Compound & Symmetry & Method & Remark & Result \\
\hline
orthorhombic Sn$_{5}$Cu$_{2}$Yb$_{4}$ & Pmmn, no. 59 & DFT-r2SCAN & - & heat of formation -0.59 eV atom⁻¹ \\
monoclinic AcInRb$_{2}$Cl$_{6}$ & P2$_{1}$/c, no. 14 & r2SCAN+rVV10 & - & principal EFG component V$_{zz}$ at the Rb site 2.15 ×10²¹ V/m²; electric field gradient asymmetry η at the rubidium nucleus 0.98; abs(C$_{Q}$) for Rb 6.94 MHz; highest-frequency Rb NQR line 3.99 MHz; principal EFG component V$_{zz}$ at the In site 1.63 ×10²¹ V/m²; electric field gradient asymmetry η at the indium nucleus 0.98 \\
monoclinic C$_{11}$H$_{16}$NO$_{5}$P & P2$_{1}$, no. 4 & r2SCAN+rVV10 & - & shear modulus μ 7.5 GPa; elastic modulus 19.6 GPa; Poisson's ratio σ 0.30; theoretical density 1.46 g/cm³; bulk modulus of elasticity 14.2 GPa; universal anisotropic index 2.3 \\
tetragonal Al$_{3}$Au$_{4}$AgY$_{2}$ & P$\bar{4}$m2, no. 115 & DFT-r2SCAN & elastically unstable & C11 105 GPa; C12 110 GPa; C13 103 GPa; C33 137 GPa; C44 24.4 GPa; C66 28.9 GPa \\